Compound  System  Method  ΔE_elec (quartet − doublet) [eV]
gaseous Cr(C2Me2)(CO)4⁺  doublet, cation of: (2-butyne)tetracarbonylchromium  ωB97M-V//ωB97X-D3(BJ)  0.24